Calculated properties

1. YAG (yttrium aluminum garnet), interstitial K: DD-RSH-CAM (remark: a lower state may be missing; the carriers may be the host's own; this method missed its lab check on levels) emission width at 300 K (hole capture at charge 0) 0.70 eV
2. zinc-blende GaAs in F-43m, Be on Ga's site next to interstitial Li, charge 0, atom: Be with 4 As at 2.24 to 2.35 Å and 1 Li at 2.41 Å, part of the defect: r2SCAN ΔSCF (remark: such values missed their lab check, which had only other elements; one k-point can split like atoms by about 0.3 eV) core-level Be 1s binding-energy shift (relative to Be on Ga's site at charge -1) 0.45 eV
3. *CCCHO → *CHCC + *O over Rh(100): RPBE//rev-vdW-DF2 (remark: not checked against measurements) reaction energy (each species adsorbed separately) 0.60 eV
4. Al(C2H5)3 adsorbed on Al-terminated RuAl(100) precovered with 1.9 chd per nm², 1.61 nm² cell, chd: 1,3-cyclohexadiene: optB88-vdW//rev-vdW-DF2 (remark: the same calculation in rev-vdW-DF2 missed its lab check on clean surfaces; the clean surface's cell may differ in width) change in adsorption energy from the clean surface (positive if weaker) -0.09 eV
5. non-crystalline Ga-Zn oxide of metal composition Ga:Zn = 1:1, Ga atom (neighbours O at 1.86, 1.89, 2.02 and 2.21 Å; H at 1.59 Å; nearest metal Ga at 2.84 Å; 1.59 Å from the defect) at an O vacancy holding two H (charge 0; as two H on metals; the missing O was bonded to 2 Ga and 1 Zn; nearest metals Ga at 1.8 Å, Ga at 2.1 Å, Zn at 2.1 Å, Ga at 3.5 Å and Zn at 3.7 Å): HSE06 ΔSCF on r2SCAN geometries (remark: not checked against measurements; a learned potential made the glass) core-level Ga 2p binding-energy shift (relative to its element's mean in the defect-free film) 0.29 eV
6. a-GeO2, reaction Ge-O + HCl → Ge-Cl + H-O of one molecule with one Ge-O bond, at one 1.75 Å bond picked for a low transition state, with the attacked Ge bonded to 4 O, and the leaving O to 2 Ge at an angle of 119° to the bond: PBE0-D3(BJ) on r2SCAN+rVV10 geometries (remark: barely checked against measurements; a learned potential made the glass; other bonds change too; probably about 0.2 eV too low, to judge by coupled cluster on molecules; the highest of 3 saddles; a higher saddle may lie on the way) transition-state energy (relative to the free gas and the empty glass) 0.12 eV, activation barrier (from the molecule's lowest state beside the bond) 0.56 eV
7. polar orthorhombic (Pca21) HfO2 with Ba on 6.25% of the cation sites and compensating vacancies on 3.12% of the O sites, (001) film at -2% biaxial strain, one quasi-random Hf30Ba2O62 cell, single domain, axis 1 the long one and 3 along the polarization as counted from fluorite: r2SCAN+rVV10 (remark: not checked against measurements) piezoelectric constant d33,f of a clamped film (along its normal) -2.60 pm/V
8. hydroxylated (0001) slab of wurtzite ZnO (bridging OH: 5.6 nm⁻²), surface Zn atom (bonded to 3 O, and to O of the adsorbate; 1.2 Å below the adsorbate-free surface's top heavy atom) beside reacted iPrOH (split into C3H7O (on Zn) and H (on O)), coverage 0.92 per nm²: PBEsol ΔSCF on r2SCAN+rVV10 geometries (remark: the slab has an unscreened polarization field; the slab's own field lowers the top's lines by roughly 0.2 eV against the substrate's; its calibration, in a metal, may not carry over; other products may be lower) core-level Zn 2p3/2 binding energy (from the vacuum level of the adsorbate-free surface, calibrated to one measured line) 1024.19 eV
9. monoclinic zirconium oxide, interstitial H paired with a C dopant on an O site, charge +3, on the O site with 3 Zr at 2.05 to 2.16 Å: r²SCAN (remark: such values missed their lab check, which had only other elements) initial-state Zr 3d binding-energy shift from the perfect crystal (one atom 2.3 Å from the defect's centre) 0.04 eV, initial-state Zr 3d binding-energy shift from the perfect crystal (one atom 2.7 Å from the defect's centre) 0.62 eV, initial-state Zr 3d binding-energy shift from the perfect crystal (one atom 2.9 Å from the defect's centre) 0.71 eV, initial-state Zr 3d binding-energy shift from the perfect crystal (one atom 3.0 Å from the defect's centre) 0.57 eV, initial-state Zr 3d binding-energy shift from the perfect crystal (one atom 3.3 Å from the defect's centre) 0.73 eV, initial-state Zr 3d binding-energy shift from the perfect crystal (one atom 3.4 Å from the defect's centre) 0.78 eV
10. protonolysis channel of the gas-phase InF3 + CH3C(O)OH reaction leading to In(CH3C(O)O)F2 + HF: CCSD(T)//ωB97X-D3(BJ) reaction enthalpy at 298 K -81.6 kJ/mol
11. the gas-phase dissociative electron attachment e⁻ + Cr(CO)5(PH3) → Cr(CO)4(PH3)⁻ + CO: B2GP-PLYP-D3(BJ)//ωB97X-D3(BJ) (remark: not checked against measurements; spin-contaminated) thermochemical threshold energy at 0 K 0.74 eV
12. single tungsten adatom at a close-packed step of Nb(110): transition-state theory on r2SCAN+rVV10 with PBEsol's prefactor (remark: this method missed its lab check on barriers; the adatom is metastable, as it's lower once it enters or rearranges the surface; the slab's magnetism may be an artefact) rate per path of hopping along the step's foot (25 °C) 9400 s⁻¹, rate per path of hopping along the step's foot (100 °C) 430000 s⁻¹, rate per path of hopping along the step's foot (250 °C) 3.3e+07 s⁻¹, rate per path of hopping along the step's foot (400 °C) 3.6e+08 s⁻¹
13. inward diffusion of P at the Si-terminated C49-TiSi2(021) surface, axes a < c < b, 1.2 P atoms/nm², from its most stable site on the surface to that up to 2.37 Å deep: BEEF-vdW on rescaled rev-vdW-DF2 geometries (remark: not checked against measurements; the real surface would probably be partly covered by its own adatoms; the saddle leads to a state with a displaced host atom) overall barrier (without zero-point energy) 3.83 eV
14. 3C-SiC in F-43m, P on Si's site next to a vacancy of C, 3C polytype, charge +2, spin 1/2, about C3v symmetry, nucleus: Si with 4 C at 1.88 to 1.89 Å, 4.43 Å from the atom with the most spin, mean of 3 alike: PBEsol on HSE06 geometries net spin on the atom (in its Voronoi cell) 0.003 electrons
15. I adatom added to Co/Si-terminated CoSi(100) precovered with I at 6.0 nm⁻², 1.17 nm² cell: optB88-vdW//rev-vdW-DF2 (remark: the same calculation in rev-vdW-DF2 missed its lab check on clean surfaces) adsorption energy (negative if bound) -1.39 eV, change in adsorption energy from the clean surface (positive if weaker) 1.30 eV
16. Pb_W defect in a free-standing 2H-WSe2 monolayer: r2SCAN+rVV10 (remark: not checked against measurements) formation energy when neutral (from fcc Pb and bcc W) 5.20 eV